Simulation summary

[PBEsol ΔSCF on r2SCAN+rVV10 geometries] pristine wurtzite ZnO(10-10), surface Zn atom (bonded to 3 O, and to O of the adsorbate; 0.1 Å above the adsorbate-free surface's top heavy atom) beside reacted acetic acid (split into C2H3O2 (on Zn) and H (on O)), at a coverage of 0.75/nm² (remark: other products may be lower): Zn 2p3/2 chemical shift referenced to the substrate's own Zn 2p3/2 line = 0.02 eV
[HSE06+D3(BJ)//r2SCAN+rVV10] isolated Ir atom adsorbed on diamond(111) capped by a full monolayer of H, one per top C atom (remark: the same calculation in r2SCAN+rVV10 missed its lab check on metal adatoms; it has partly or wholly broken a bond of the surface): adatom adsorption energy, E_ads = E(slab+atom) − E(slab) − E(atom) = -2.110 eV
[r2SCAN+rVV10] H-covered Ge(110) with one adatom bound to each topmost Ge, etch step (*Ge)(*GeH)2Ge• + C2F6(g) → (*Ge)(*GeH)2GeF + CF3(CF2)(g) (the dangling bond taking F from C2F6), cell area 1.36 nm² (remark: this method missed its lab check on barriers; semilocal DFT tends to lower or remove radicals' barriers): E_a (from the adsorbed state) = 1.26 eV, transition state energy E_TS referenced to the free reactants = 1.06 eV, activation energy of the reverse reaction starting from the adsorbed products = 0.89 eV, overall activation energy (maximum energy rise from any state to any later state, desorption included) = 1.26 eV
[GGA-PBEsol] rock salt AlN with Zn on 25% of the cation sites and Ge on 25% of the cation sites, stress-free, one quasi-random Al24Zn12Ge12N48 cell (remark: not checked against measurements): a-axis lattice parameter = 4.148 Å